r2SCAN run on Co2Ta2Hf3 (space group C2/m), at 8 GPa finished: cell parameter a = 10.68 Å, length of lattice vector b = 3.037 Å, c = 7.913 Å, density = 14.51 g/cc, average nearest-neighbor distance ⟨dNN⟩ = 2.522 Å, shortest bond length from Hf to its first coordination sphere = 2.500 Å
r2SCAN run on Hg8SeTe7 (space group Pmm2), -2.4% biaxial strain in the (001) plane finished: cell parameter a = 4.512 Å, length of lattice vector b = 9.031 Å, c = 13.46 Å, density = 7.802 g/cc, average nearest-neighbor distance ⟨dNN⟩ = 2.794 Å, shortest bond length from Te to its first coordination sphere = 2.809 Å
PBEsol run on CoFeMn2C4 (space group I-4), -3.6% strain applied along the [001] axis finished: cell parameter a = 4.294 Å, c = 8.156 Å, density = 6.022 g/cc, average nearest-neighbor distance ⟨dNN⟩ = 1.821 Å, shortest bond length from Fe to its first coordination sphere = 1.813 Å, longest Fe bond length in the first coordination shell = 1.813 Å
r2SCAN run on ZnNiY2 (space group P21/m) finished: cell parameter a = 5.822 Å, length of lattice vector b = 4.394 Å, c = 7.306 Å, density = 5.810 g/cc, average nearest-neighbor distance ⟨dNN⟩ = 2.754 Å, angle β between the conventional lattice vectors a and c = 112.6 °